Computed values

| crystal | case | theory | remark | result |
|---|---|---|---|---|
| amorphous organosilicate dielectric (SiCOH) containing one -CH3 group per silicon atom (simulated as Si22C22O33H66) | one Xe atom, single-cell bottleneck, center-to-nearest-atom distance 1.53 Å in the pristine glass, closest approach 2.87 Å between Xe and H | r2SCAN+rVV10 | not checked against measurements; the glass is a bond-switching model; what the saddle joins is unconfirmed; one of the path's saddles is unconfirmed, so the barrier may be too low; a lower path may be missing; the top is approximate, as no saddle converged | activation energy of permeability (peak of the lowest-barrier path across the glass, gas-phase reference) 0.39 eV; diffusion barrier (highest point on the lowest-barrier path through the glass, relative to the lowest-energy site) 0.58 eV; ΔE_ZPE for the barrier to permeation 0.01 eV |
| low-k organosilicate glass (SiCOH) with a 2:3 CH3:Si ratio (Si27C18O45H54 supercell) | one HCl molecule, single-cell bottleneck, center-to-nearest-atom distance 1.64 Å in the pristine glass, closest approach 1.78 Å between H and O | rev-vdW-DF2 on r2SCAN+rVV10 geometries | not checked against measurements; the glass is a bond-switching model; what the saddle joins is unconfirmed; one of the path's saddles is unconfirmed, so the barrier may be too low; a lower path may be missing; the top is approximate, as no saddle converged | activation energy of permeability (peak of the lowest-barrier path across the glass, gas-phase reference) 0.17 eV; diffusion barrier (highest point on the lowest-barrier path through the glass, relative to the lowest-energy site) 0.69 eV |